Ta2NbC3 (P-3m1, no. 164), (10-10) surface plane, 10.9 Å film | r2SCAN | surface energy per unit area 3.36 J/m^2
Ca5In2 (C2/c), neutral In vacancy, 28-atom cell, In-rich | r2SCAN | formation energy E_f 2.47 eV
Mg2Ge2S3Te3 (Cm, no. 8) | r2SCAN | mean separation ⟨d⟩ between sulfur and its 3 closest neighbors 2.483 angstrom
BaTiAs2O8 (C2/m, no. 12) | DSH | computed largest energy gap near the Fermi level 6.392 eV | computed occupied-unoccupied gap 6.392 eV
Hf2NiC (Cmcm, no. 63) | r2SCAN+rVV10 (remark: doubtful: it includes the strain energy of another functional's geometry) | formation enthalpy -0.79 eV atom⁻¹
BaMgAg2V2O8 (P-3, no. 147), vanadium-site Nb (Nb_V), 1 in 6 | r2SCAN0 | computed largest energy gap near the Fermi level 5.418 eV | computed occupied-unoccupied gap 5.418 eV
Ce5Si3 (I4/mcm), Ga substituting for Si (10-fold site), 1 in 12 | PBEsol | ΔE_sub 0.60 eV
Mg8FePt11Pd8 (Cm, no. 8) | PBEsol+DMFT | largest long-lived d-shell local moment in the paramagnetic state 2.795 Bohr magnetons | maximum instantaneous local moment of a d shell 2.925 Bohr magnetons
NbCuIn2 (P4/mmm, no. 123), Nb-site Mo (Mo_Nb), 1 in 8 | optPBE-vdW | ΔE_sub 1.03 eV
Ba3Sr2CaPd3Ag3 (C2) | HSE06 | N(E) within ~0.4 eV of E_F 0.432 states/eV per atom | excess enthalpy over a mechanical mixture of Amm2 BaSrPdAg and Amm2 BaCaPdAg 1.270 meV atom⁻¹
Cd2Hg3S3Se2 (Imm2, no. 44), (010) surface plane, 8.5 Å film | HSE06 | average nearest-neighbor distance 2.516 angstrom | separation of the film's two opposite outermost atomic planes 7.047 angstrom | minimum atomic pair distance r_min 2.480 angstrom
URh2Ge2 (Cmme, no. 67), Ge-site As (As_Ge) (5-fold site), 1 in 12 | PBEsol (remark: not the ground state) | a-axis length 5.815 angstrom | lattice parameter b 5.822 angstrom | length of lattice vector c 10.05 angstrom | average distance from the dopant site to its 5 nearest neighbors 2.444 angstrom | per-atom volume change ΔV/V_0 -0.243 %
Pd6Zn2B, film with its surfaces parallel to the (111) planes, about 9 Å thick (on the ordered crystal's own axes), with Ni for the outermost Pd | PBEsol | average nearest-neighbor distance 2.134 angstrom | thickness between the outermost atoms 6.423 angstrom | substituent–host NN distance in the slab 1.933 angstrom
ScZr4Cu (P4/mmm, no. 123), (110) surface plane, 8.9 Å film | PBEsol | N(E) within ~0.2 eV of E_F 1.444 states/eV per atom
LiAgC2 (P-6m2), (11-20) surface, 5.6 Å film | r2SCAN | computed direct band gap 2.374 eV
LaAgSeTe (R-3m, no. 166), (11-20) surface plane, 9.5 Å film | PBEsol | surface energy per unit area 0.45 J/m^2